First-principles data

Q: What does r2SCAN meta-GGA give for Li3NiH6 (C2/m)?
A: The average distance from the Ni site to its 6 nearest neighbors is 1.547 angstrom.

Q: What does r2SCAN meta-GGA give for Ag2CdSnSe3Te (Cm, monoclinic)?
A: The bulk modulus B0 is 47 GPa.

Task: estimate the HSE06 hybrid DFT result for chalcopyrite CuBSe2 ((100) plane strained biaxially by -0.5%).
Answer: calculated Eg 2.38 eV

Q: What does GW (G0W0 from r2SCAN) give for Na2MnSiSe4 (P-4, tetragonal)?
A: The calculated smallest direct gap is 3.167 eV.